Computed values

compound & system & method & remark & result \\
\hline
HF$_2$⁻-mediated Ge–Si bond scission in the SiGe model cluster Ge(SiH$_3$)(OH)$_2$-SiH$_3$ in water & 1 further explicit water, etchant at 1 mol/L, associative path & r2SCAN-D4/SMD//B3LYP-D4 & this method missed its lab check; no saddle was found, so a constrained structure stands in for it; with so few waters the separated reactants lie too high, so the etchant seems too reactive & G$_{rel}$(TS2) at 25 °C (Ge–Si bond rupture, isolated reactants = 0) 127.1 kJ mol⁻¹ \\
isolated neutral Ge–Sb diatomic system & lowest electronic state found, head-on collision, vs. center-of-mass energy & scalar-relativistic ωB97M-V & not checked against measurements & turning-point distance for a collision energy of 1000 eV 0.652 Å; turning-point distance for a collision energy of 3000 eV 0.4645 Å \\
amorphous In-Ga-Zn oxide (In:Ga:Zn = 1:3:6) & Zn atom (bonded to 4 O; 2.79 Å from the defect) at interstitial H (charge -1; as H on metal; nearest metals Zn at 1.7 Å, In at 1.9 Å, Zn at 2.8 Å, Zn at 2.9 Å and Zn at 3.2 Å) & DFT (r2SCAN) & not checked against measurements; a learned potential made the glass; usually not the lowest form at this charge; without the cell's charged background, about 0.2 eV higher per unit of positive charge; with the core hole its sign may differ & initial-state ΔBE(Zn 1s) vs. the Zn mean in the defect-free film -0.27 eV; initial-state chemical shift of the Zn 1s XPS binding energy from the same atom's defect-free value -0.05 eV \\
gaseous ZnH(iPr) & name: hydrido(isopropyl)zinc & binary-encounter-Bethe (BEB) theory on Hartree-Fock orbitals with an ωB97M-V threshold & not checked against measurements & k$_{iz}$ (Maxwellian, T$_e$ = 2 eV) 3.3e-16 m³/s; k$_{iz}$ (Maxwellian, T$_e$ = 3 eV) 2.5e-15 m³/s; k$_{iz}$ (Maxwellian, T$_e$ = 5 eV) 1.6e-14 m³/s; k$_{iz}$ (Maxwellian, T$_e$ = 10 eV) 8e-14 m³/s \\